DFT results

- MoN2 (Fd-3m): PET-MAD-S 1.6 (machine-learned potential) (remark: without LO-TO splitting) top zone-centre optical mode 1245 1/cm
- ordered TiI0.5Cl0.5Br2 (Pm), using the Zr2IClBr4 cell parameters: r2SCAN+D3(BJ) (remark: without LO-TO splitting) top zone-centre optical mode 355 1/cm
- TiWC2 (R3m): SevenNet-0 (machine-learned potential) (remark: without LO-TO splitting) top zone-centre optical mode 690 1/cm
- BeCdSn2As4 (I-4): GGA-PBEsol (remark: without LO-TO splitting) top zone-centre optical mode 490 1/cm
- full-Heusler HfCo2Ga: r²SCAN (remark: without LO-TO splitting) top zone-centre optical mode 218 1/cm
- A15 Fe (Pm-3n), -1.2% biaxial strain in the (001) plane: MEAM (force field) (remark: without LO-TO splitting) top zone-centre optical mode 400 1/cm
- GaB4N3P2 (Imm2): GGA-PBEsol (remark: without LO-TO splitting) top zone-centre optical mode 963 1/cm
- Ba2Y2O5 (C2/m), -4.5% [100] uniaxial strain, lateral dimensions fixed: GGA-PBEsol (remark: without LO-TO splitting) top zone-centre optical mode 534 1/cm